{"formula": "Li2MoO3(TeO3)", "sg": "P21/c", "xc": "r2SCAN shifted to the HSE06 gap", "refractive index in the long-wavelength limit": 2.08, "electronic contribution to the dielectric constant": 4.33, "real part of the complex refractive index at 589 nm": 2.15, "long-wavelength birefringence": 0.187, "Δn(589 nm)": 0.216, "νd": 23}
{"formula": "Tl9SmTe6", "sg": "I4/m", "xc": "r2SCAN+rVV10 shifted to the HSE06 gap", "refractive index in the long-wavelength limit": 3.94, "electronic contribution to the dielectric constant": 15.5, "real part of the complex refractive index at 589 nm": 5.36, "long-wavelength birefringence": 0.055, "Δn(589 nm)": 0.225, "direct optical absorption onset E_onset at 1 μm⁻¹ [eV]": 1.42}
{"formula": "TlGeCl2F", "sg": "P21/m", "xc": "r2SCAN+rVV10 shifted to the HSE06 gap", "refractive index in the long-wavelength limit": 1.91, "electronic contribution to the dielectric constant": 3.66, "real part of the complex refractive index at 589 nm": 1.97, "long-wavelength birefringence": 0.150, "Δn(589 nm)": 0.182, "νd": 21}
{"formula": "TlCaF5", "sg": "C2/c", "xc": "r2SCAN shifted to the HSE06 gap", "refractive index in the long-wavelength limit": 1.50, "electronic contribution to the dielectric constant": 2.24, "real part of the complex refractive index at 589 nm": 1.51, "long-wavelength birefringence": 0.037, "Δn(589 nm)": 0.039, "νd": 48}
{"formula": "NaLi2Mn(CO3)(PO4)", "sg": "P-1", "xc": "r2SCAN+U shifted to the HSE06 gap", "refractive index in the long-wavelength limit": 1.59, "electronic contribution to the dielectric constant": 2.53, "real part of the complex refractive index at 589 nm": 1.60, "long-wavelength birefringence": 0.070, "Δn(589 nm)": 0.073, "νd": 64}
{"formula": "BaO6H4", "sg": "P1", "xc": "r2SCAN shifted to the HSE06 gap", "refractive index in the long-wavelength limit": 1.61, "electronic contribution to the dielectric constant": 2.59, "real part of the complex refractive index at 589 nm": 1.62, "long-wavelength birefringence": 0.069, "Δn(589 nm)": 0.073, "νd": 64}
{"formula": "Ag2ZnF5", "sg": "Cc", "xc": "r2SCAN shifted to the HSE06 gap", "refractive index in the long-wavelength limit": 2.90, "electronic contribution to the dielectric constant": 8.40, "real part of the complex refractive index at 589 nm": 1.57, "long-wavelength birefringence": 1.490, "Δn(589 nm)": 0.593, "direct optical absorption onset E_onset at 1 μm⁻¹ [eV]": 0.82}
{"formula": "Tl2SbCl5", "sg": "C2", "xc": "r2SCAN+rVV10 shifted to the HSE06 gap", "refractive index in the long-wavelength limit": 1.98, "electronic contribution to the dielectric constant": 3.92, "real part of the complex refractive index at 589 nm": 2.07, "long-wavelength birefringence": 0.092, "Δn(589 nm)": 0.082, "νd": 13}
{"formula": "Ra2OsH6", "sg": "Fm-3m", "xc": "r2SCAN shifted to the HSE06 gap", "refractive index in the long-wavelength limit": 2.06, "electronic contribution to the dielectric constant": 4.23, "real part of the complex refractive index at 589 nm": 2.12, "νd": 23, "direct optical absorption onset E_onset at 1 μm⁻¹ [eV]": 3.37, "calculated absorption onset relative to the band gap [eV]": 0.43}
{"formula": "CuSO4", "sg": "P-1", "observed": "CuSO4 (orthorhombic): refractive index 1.739 (single value listed)", "xc": "r2SCAN shifted to the HSE06 gap", "refractive index in the long-wavelength limit": 1.72, "electronic contribution to the dielectric constant": 2.96, "real part of the complex refractive index at 589 nm": 1.76, "long-wavelength birefringence": 0.147, "Δn(589 nm)": 0.178, "νd": 25}
{"formula": "Cs4CaSn3Cl12", "sg": "Im-3m", "xc": "r2SCAN shifted to the HSE06 gap with spin–orbit coupling", "refractive index in the long-wavelength limit": 2.00, "electronic contribution to the dielectric constant": 3.99, "real part of the complex refractive index at 589 nm": 2.25, "direct optical absorption onset E_onset at 1 μm⁻¹ [eV]": 2.19, "calculated absorption onset relative to the band gap [eV]": 0.11, "direct optical absorption onset E_onset at 10 μm⁻¹ [eV]": 2.78}
{"formula": "Ba4CaZr5O15", "sg": "P4/mmm", "xc": "r2SCAN shifted to the HSE06 gap", "refractive index in the long-wavelength limit": 2.02, "electronic contribution to the dielectric constant": 4.09, "real part of the complex refractive index at 589 nm": 2.06, "long-wavelength birefringence": 0.001, "Δn(589 nm)": 0.001, "νd": 36}
{"formula": "Tl3Al7S12", "sg": "P21", "xc": "r2SCAN shifted to the HSE06 gap", "refractive index in the long-wavelength limit": 2.21, "electronic contribution to the dielectric constant": 4.86, "real part of the complex refractive index at 589 nm": 2.30, "long-wavelength birefringence": 0.038, "Δn(589 nm)": 0.046, "νd": 17}
{"formula": "TbDyAg2Te4", "sg": "Cmm2", "xc": "r2SCAN+rVV10 shifted to the HSE06 gap", "refractive index in the long-wavelength limit": 3.09, "electronic contribution to the dielectric constant": 9.53, "real part of the complex refractive index at 589 nm": 3.77, "long-wavelength birefringence": 0.087, "Δn(589 nm)": 0.094, "direct optical absorption onset E_onset at 1 μm⁻¹ [eV]": 1.90}
{"formula": "Ba2NdMoO6", "sg": "C2/m", "xc": "r2SCAN+U shifted to the HSE06 gap", "refractive index in the long-wavelength limit": 2.19, "electronic contribution to the dielectric constant": 4.82, "real part of the complex refractive index at 589 nm": 2.28, "long-wavelength birefringence": 0.054, "Δn(589 nm)": 0.069, "direct optical absorption onset E_onset at 1 μm⁻¹ [eV]": 3.08}
{"formula": "SrTe2O6", "sg": "P312", "xc": "r2SCAN shifted to the HSE06 gap", "refractive index in the long-wavelength limit": 2.06, "electronic contribution to the dielectric constant": 4.24, "real part of the complex refractive index at 589 nm": 2.14, "long-wavelength birefringence": 0.166, "Δn(589 nm)": 0.172, "νd": 16}